DFT results

Q: What does DFT-r2SCAN give for AlRh$_{2}$Y$_{6}$ (Immm)?
A: The ΔH$_{f}$ is -0.57 eV atom⁻¹.